formula & space group & functional & remark & energy of formation [eV per atom] \\
\hline
Sr$_{3}$Si$_{5}$ & P-62m, no. 189 & hybrid DFT (HSE06) & - & -0.37 \\
Cu$_{2}$AuAg$_{2}$ & Cm, no. 8 & DFT (PBEsol) & - & 0.04 \\
ordered Ni$_{2}$Ga$_{2}$Si$_{0.5}$Ge$_{0.5}$ & C2/m, no. 12 & DFT (LDA) & doubtful: it includes the strain energy of another functional's geometry & -0.43 \\
Al$_{3}$Cu$_{3}$Pt$_{2}$ & P-62m, no. 189 & SevenNet-l3i5 (machine-learned potential) & - & -0.55 \\
Zr3Ti2Zn & P4/mmm & r2SCAN+D3(BJ)-ATM & - & -0.04 \\
Sn$_{4}$AuAgNi$_{4}$Pd$_{2}$ & Immm, no. 71 & DFT (PBEsol) & - & -0.17 \\
InHfS & P4/nmm, no. 129 & DFT (PBEsol) & - & -0.77 \\
LaZnGa3 & I4mm & DFT (r2SCAN) & - & -0.59 \\
majindeite (Mo$_{3}$Mg$_{2}$O$_{8}$) & - & vdW-DF-cx & doubtful: it includes the strain energy of another functional's geometry & -2.35 \\
ordered In$_{0.5}$Ga$_{1.5}$O$_{3}$ & Cm, no. 8 & hybrid DFT (HSE06) & - & -1.86 \\
In$_{6}$AuAg$_{2}$Ni$_{3}$ & R-3, no. 148 & BEEF-vdW & - & -0.04 \\
CuNiTe & F-43m, no. 216 & hybrid DFT (HSE06) & - & -0.18 \\